vacuum-separated Hf$_{0.5}$Zr$_{0.5}$O$_{2}$ (011) slab containing 8 cation planes and constructed from the non-centrosymmetric orthorhombic structure (space group Pca2_1), polar axis c, Hf and Zr in alternate planes, at +3% biaxial strain, bare, faces named by its polarization as cut; r²SCAN+rVV10 (remark: not checked against measurements; the film left that phase as it relaxed, and what it became depends on the search); effective coordination number in cation layer 1, counted from the positively polarized surface: 5.3; effective coordination number in cation layer 2, counted from the positively polarized surface: 6.2; effective coordination number in cation layer 3, counted from the positively polarized surface: 5.9; effective coordination number in cation layer 4, counted from the positively polarized surface: 6.0; effective coordination number in cation layer 5, counted from the positively polarized surface: 6.0; effective coordination number in cation layer 6, counted from the positively polarized surface: 5.9
amorphous In-Ga-Zn oxide (In:Ga:Zn = 5:1:3), O atom (bonded to 4 In; 3.03 Å from the defect) at interstitial H (charge -1; as a hydroxyl; nearest metals Ga at 2.4 Å, Ga at 2.6 Å, Zn at 2.6 Å, In at 2.7 Å and In at 2.8 Å); HSE06 on r²SCAN geometries (remark: such values missed their lab check; a learned potential made the glass; it may ionize in a larger cell; metals trap two of the electrons, and in HSE06 such forms are almost never as stable as charge +1; includes a lasting rearrangement of the glass; the sign means little, as η is near 1); ¹⁷O quadrupole coupling constant (C_Q): 1.39 MHz
amorphous oxide with a metal composition of In:Ga:Zn = 2:1:2, O atom (bonded to 2 In, 1 Ga and 1 Zn; 3.92 Å from the defect) at interstitial H (charge -1; as a hydroxyl; nearest metals Zn at 2.3 Å, In at 2.5 Å, Zn at 2.5 Å, In at 2.6 Å and Ga at 2.7 Å); HSE06 on r²SCAN geometries (remark: such values missed their lab check; a learned potential made the glass; it may ionize in a larger cell; metals trap two of the electrons, and in HSE06 such forms are almost never as stable as charge +1; includes a lasting rearrangement of the glass); ¹⁷O quadrupole coupling constant (C_Q): -1.56 MHz
barium-doped ZrO$_{2}$ in the polar Pca2_1 phase, Ba on 3.12% of cation sites with compensating V_O on 1.56% of O sites, biaxially strained (+2%) (001) film, single Zr$_{31}$BaO$_{63}$ SQS, coherent polarization reversal by exchange of the polar and nonpolar spacer layers; HSE06 on r²SCAN+rVV10 geometries (remark: not checked against measurements; may be too low, as this method's own top may lie elsewhere); activation barrier for ferroelectric switching: 12.9 meV per formula unit
amorphous Si$_{3}$N$_{4}$ with 4.3×10¹⁴ cm⁻² NH$_{2}$ and 4.3×10¹⁴ cm⁻² NH, inhibitor layer of phenol (bound by phenol → C6H5O* + H*, opening a bond of the surface), 1.16 nm² periodic slab model; optB88-vdW//r²SCAN+rVV10 (remark: r2SCAN+rVV10 missed its lab check on layers' densities and losses; one patch of a glass that a learned potential made; sensitive to the site; the slab has a lower form); θ$_{sat}$, until sites run out or further molecules gain over 0.6 eV less than the first: 2.6 molecules per nm²
gas-phase reaction WCl4 → WCl3 + Cl; a collision-limit estimate on ωB97M(2)//PBE0-D3(BJ) with Lindemann falloff (remark: not checked against measurements); common logarithm of an upper bound to k in s⁻¹ at 300 °C, N$_{2}$ bath gas at 100 Pa: -17.1
Rh-atom interstitial in amorphous SiCN:H film material with hydrogen concentration of 39 at.%, net charge +2, Fermi energy at midgap, cell average over ground-state sites; DD-PBE0 on r²SCAN geometries (remark: not checked against measurements; the glass is a bond-switching model; the glass settled further in some cells); solution energy referenced to the isolated Rh atom: -0.46 eV
loss of one F atom from adsorbed CF$_{4}$ to the Ru(0001) surface, leaving CF$_{3}$* and F*; harmonic transition-state theory on r²SCAN+rVV10//rev-vdW-DF2 (remark: the same calculation in rev-vdW-DF2 missed its lab check on barriers); log₁₀ of the forward rate constant k$_{f}$ (s⁻¹) at 200 °C: -3.3; log₁₀ of the forward rate constant k$_{f}$ (s⁻¹) at 300 °C: -0.3; log₁₀ of the forward rate constant k$_{f}$ (s⁻¹) at 400 °C: 1.8; log10(k$_{rev}$/s⁻¹) at 300 °C, per site at unit coverages: -7.7; log10 of the reactive sticking probability at 300 °C: -13.1
Pca2₁ HfO$_{2}$, (111)-oriented film, ε = +3% (biaxial), monodomain, x1 along the long cell axis, x3 along P referenced to fluorite; r2SCAN meta-GGA (remark: not checked against measurements); piezoelectric modulus d$_{33}$,f of a laterally clamped film along the surface normal: -0.69 pm/V
reactant complex of the gas-phase abstraction Ir(EtCp)(chd) + OH → Ir(cyclo[C(CHCH3)CHCHCHCH])(chd) + H2O, doublet; chd: 1,3-cyclohexadiene; ωB97X-D3(BJ); r(C–H) of the scissile bond: 1.10 angstrom; bond order (Mayer) of the C–H bond broken on going from reactants to products: 0.93; O-H bond distance (bond that forms during the reaction): 3.67 angstrom; MBO(O–H) for the bond formed during the reaction: 0.00
amorphous In-Ga-Zn oxide (In:Ga:Zn = 1:3:2), O atom (bonded to 1 In, 1 Ga and 1 Zn at 1.82 to 2.09 Å), defect-free, quenched sample 2; LAK on r²SCAN geometries (remark: such values missed their lab check; a learned potential made the glass); ¹⁷O quadrupole coupling constant (C_Q): 4.94 MHz
substitutional gold on an palladium site in a-Pd$_{78}$Cu$_{6}$Si$_{16}$, averaged over sites; r2SCAN meta-GGA (remark: this method missed its lab check; a learned potential made the glass; some hops end in hardly any well; sites were chosen for an easy hop of the host's atom); activation energy of the vacancy hop relative to that of Pd itself (difference in barriers minus vacancy binding): -0.17 eV
diamond cubic Si, substitutional Sc impurity, net magnetization 0 μB (q = +1), 1 μB (q = 0), metastable geometry for q = 0; r2SCAN meta-GGA (remark: it has rearranged away from the named sites; such energies were too low in their lab check); vertical luminescence energy for conduction-band electron capture, initial defect charge +1: 0.48 eV; E$_{abs}$ for electron photoemission to the conduction band from q = 0 (vertical): 0.65 eV; vertical transition energy for radiative hole capture, initial charge state 0: 0.12 eV; vertical optical ionization energy, hole to the valence band, initial charge state +1: 0.29 eV
gas-phase dissociation Ir(EtCp) → Ir + EtCp; B2GP-PLYP-D3(BJ)//ωB97X-D3(BJ) (remark: not checked against measurements; includes a large, rough spin-orbit shift); bond dissociation energy at 0 K: 3.15 eV
tetragonal WSi$_{2}$ in I4/mmm, Ni diffusion via vacancies, W-site substitutional–vacancy pair, vacancy also on the W site; PBEsol on r²SCAN geometries (remark: not checked against measurements; may not be converged with the cell's size); binding energy of the solute–vacancy pair (positive values mean binding): 0.29 eV
free-standing (101) slab of tetragonal (P42/nmc) ZrO$_{2}$ with 6 cation layers, indexed on a 3.6 × 3.6 × 5.2 Å cell, bare, doped with 1 Ti for Zr per 45 Å² cell, dopants in the second cation layer; PBEsol on r²SCAN+rVV10 geometries (remark: the same calculation in r2SCAN+rVV10 missed its lab check); titanium segregation energy E$_{seg}$ (zero at mid-film, negative = more stable): -0.120 eV per Ti
amorphous InGaZnO4 of low density (4.75 g/cm³), Ga atom (neighbours O at 1.83, 1.85 and 1.86 Å; H at 1.69 Å; nearest metal In at 2.97 Å; 1.69 Å from the defect) at an O vacancy holding two H (charge +2; as one H on metal and a hydroxyl; the missing O was bonded to 2 In, 1 Ga and 1 Zn; nearest metals Ga at 1.9 Å, In at 2.2 Å, In at 2.6 Å, Zn at 2.6 Å and Zn at 3.5 Å); LAK ΔSCF on r²SCAN geometries (remark: not checked against measurements; a learned potential made the glass; without the cell's charged background, about 0.2 eV higher per unit of positive charge); XPS chemical shift ΔE$_{b}$ of the Ga 2p level relative to its mean in the defect-free film: 0.47 eV
α-quartz SiO$_{2}$, C-C pair (C$_{\mathrm{O}}$–C$_{\mathrm{Si}}$), charge -1, spin 1/2, about C1 symmetry, nucleus: Si with 3 O at 1.63 to 1.66 Å and 1 C at 1.85 Å, 1.85 Å from the atom with the most spin; HSE06 hybrid DFT (remark: this charge is never the stable one); Voronoi spin population of the atom: 0.029 electrons; l = 0 projected spin population in the atom's PAW sphere: -0.005 electrons; d-projected spin magnetization within the atom's PAW sphere: 0.011 electrons
amorphous oxide with a metal composition of In:Ga:Zn = 3:1:1, In atom (bonded to 6 O at 2.15 to 2.40 Å), undefected host, quenched structure no. 1; HSE06 on r²SCAN geometries (remark: such values missed their lab check, which had only other elements; a learned potential made the glass); C_Q (e²qQ/h) of ¹¹⁵In: 169 MHz
titanium on the indium site with added hydrogen near the interface of a-HfO$_{2}$ on a-In$_{3}$GaZn$_{2}$O$_{8}$, 3.1 Å from interface 1 on the amorphous In$_{3}$GaZn$_{2}$O$_{8}$ side; HISS (remark: one site in one model; not checked against measurements); energy required to remove the H atom to a free atom, with the Fermi level at the VBM of amorphous In$_{3}$GaZn$_{2}$O$_{8}$: 5.39 eV; hydrogen binding energy (positive when bound, relative to the free atom) for a midgap Fermi level in amorphous In$_{3}$GaZn$_{2}$O$_{8}$: 3.79 eV; energy required to remove the H atom to a free atom, with the Fermi level at the CBM of amorphous In$_{3}$GaZn$_{2}$O$_{8}$: 2.20 eV
Si$_{0.5}$Ge$_{0.5}$(100) slab with one Si-bound OH and one Ge-bound H per dimer, alternating between the two sides of the row, C atom (in C5H8O2; bonded to H and 2 C) of reacted acetylacetone (enol) (inserted into a surface Ge-Si bond), surface coverage 0.82 nm⁻²; HSE06 ΔSCF on r²SCAN+rVV10 geometries (remark: one random arrangement of the alloy; other products may be lower); C 1s XPS binding energy referred to the vacuum level of the surface before adsorption and calibrated to a single measured peak: 288.58 eV
Ni at the Σ11 [1$\bar{1}$0] symmetric tilt grain boundary with (113) boundary plane in fcc Rh, boundary loaded with 1.19 solute atoms per nm²; DFT (PBEsol) (remark: the same calculation in r2SCAN missed its lab check); impurity segregation energy at its preferred segregation site, relative to its preferred site in bulk rhodium (negative if bound): -0.10 eV
one F atom replacing one O atom in amorphous In-Ga oxide (In:Ga atomic ratio 3:1), O site with Ga–O = 1.91 Å and In–O = 2.20, 2.21, 2.33 Å before defect formation; HISS (remark: a learned potential made the glass; not checked against measurements; one site in one model); trap depth E$_{c}$ − E$_{t}$ (+/-): -0.44 eV
single gas-phase pair of neutral H and Re atoms, lowest state found, referenced to the free atoms; scalar-relativistic r²SCAN (remark: not checked against measurements; lacks spin-orbit coupling, which matters here); pair interaction energy at an interatomic distance of 0.45 Å: 178.4 eV; pair interaction energy at an interatomic distance of 0.5 Å: 131.1 eV; pair interaction energy at an interatomic distance of 0.6 Å: 73.07 eV; pair interaction energy at an interatomic distance of 0.7 Å: 41.98 eV; pair interaction energy at an interatomic distance of 0.8 Å: 24.34 eV; pair interaction energy at an interatomic distance of 0.9 Å: 13.81 eV
Ni(100) surface; RPBE; ε$_{d}$ − E$_{F}$ of surface-layer Ni: -1.35 eV
Ba/Nb co-substituted HfO$_{2}$ (monoclinic, P21/c) with cation fractions of 3.12% and 6.25%, respectively, fully relaxed Hf$_{29}$Nb$_{2}$BaO$_{64}$ supercell, one special quasi-random structure; DFT (PBEsol) (remark: not checked against measurements); one third of the trace of the optical dielectric tensor: 5.11
orthorhombic ZrSi$_{2}$ (131) in Cmcm, outer planes as cut: Zr/Si/Si/Zr at depths of 0.0/0.1/1.9/2.0 Å, axes: 3.7 × 14.8 × 3.7 Å; RPBE//rev-vdW-DF2 (remark: not checked against measurements); E$_{vac}$ − E$_{F}$: 3.23 eV [expt.: ZrSi2 (Cmcm): work function 3.9 eV]
orthorhombic TiSi$_{2}$ in Fddd, La diffusion via vacancies, Si-site substitutional–vacancy pair, vacancy also on the Si site, a shortest and c longest axis; r2SCAN meta-GGA (remark: not checked against measurements; may not be converged with the cell's size); binding energy of the solute–vacancy pair (positive values mean binding): 1.89 eV
cubic Al in Fm$\bar{3}$m, substitutional-interstitial Ru-O pair (Ru on the Al site), periodic simulation cell of 108 sites; RPBE on rescaled r²SCAN geometries (remark: not checked against measurements; takes r2SCAN's k-mesh correction, which is too large for this functional; may not be converged with the k-mesh; only an order of magnitude, with no vibrational entropy); log10 of the equilibrium association constant K = [XY]/([X][Y]) in dilute solution at 100 °C (pair and free-solute concentrations per host atom): 2.1; log10 of the equilibrium association constant K = [XY]/([X][Y]) in dilute solution at 400 °C (pair and free-solute concentrations per host atom): 1.8
HF-induced Si–Si bond scission in the silicon model cluster Si(SiH$_{3}$)F$_{2}$–SiH$_{3}$ in the aqueous phase, 6 extra explicit H2O, [etchant] = 1 M, associative pathway; r²SCAN-D4/SMD//B3LYP-D4 (remark: this method missed its lab check; the change with temperature is unreliable; B3LYP-D4 and ωB97M-V disagree, so the saddle may be misplaced); decadic logarithm of the Eyring–Polanyi rate per bond in s⁻¹ at 80 °C with etchant at 1 mol dm⁻³: 0.2
SiO$_{2}$ on 4H-SiC(0001) and (000-1) (model 4), Si atom (bonded to 4 O at 1.59 to 1.63 Å; 4.7 Å into the amorphous SiO2 from the interface at the Si face (0001) of 4H-SiC) in a stack; PBEsol ΔSCF on HSE06 geometries (remark: atoms' shifts narrowly missed their lab check; one small model of the interface; the frozen core made Si's shifts 12% too large in test molecules; includes this model's interface dipole); Si 2p core-level shift with respect to the mean binding energy in the 4H-SiC interior: 2.46 eV; initial-state Si 2p binding-energy shift, referenced to the average in the 4H-SiC interior: 0.91 eV; Si 2p final-state shift vs. the mean BE inside the 4H-SiC: 1.55 eV
O interstitial in amorphous In-Zn-O (In:Zn = 1:1), at a site where it rests at charge 0 as a peroxide ion, with O bonded to Zn at 1.94 Å, In at 2.22 Å, Zn at 2.38 Å, and O bonded to Zn at 1.95 Å, In at 2.28 Å, Zn at 2.47 Å; r2SCAN meta-GGA (remark: a learned potential made the glass; not checked against measurements, and a related check on crystals missed; one site in one model); trap level E$_{t}$ − E$_{v}$ (0/2-): 0.50 eV